PBEsol run on HgMgS2 (space group No. 115), under 4 GPa finished: volume = 22.5 Å³ per atom
LDA run on Sc2InN3 (space group Immm) finished: formation energy = -1.54 eV per atom
r2SCAN run on GeTe2 (space group Fdd2), +3% biaxial strain in the (001) plane, other dimensions held finished: energy relative to the unstrained cell = 8.207 meV/atom, mean in-plane stress, positive in tension = 1.071 GPa
HSE12s run on IrNiW2 (space group No. 25), uniaxial strain ε = +3% along [100] (remark: doubtful) finished: energy relative to the unstrained cell = 17.07 meV/atom
HSE06 run on Si2CGe (space group P-4m2), at 2.5 GPa finished: calculated band gap = 0.00 eV
PBEsol run on B2CS (space group I-42d) finished: calculated band gap = 1.17 eV
GFN1-xTB (tight binding) run on Al3As5Ga2 (space group No. 8), uniaxial strain ε = -2.4% along [100] finished: energy relative to the unstrained cell = 3.800 meV/atom, uniaxial stress, positive in tension = -2.238 GPa
vdW-DF-cx run on Mg3ZnO4 (space group P4/mmm), -4.5% uniaxial strain along [100], other dimensions held finished: calculated band gap = 2.90 eV